DFT results

Task: estimate the r2SCAN result for Ni4AcGe (P-6m2).
Answer: density 9.61 g/cm³, energy above competing phases 39 meV/atom, cohesive energy 4.65 eV/atom and states at Fermi level 0.45 per eV per atom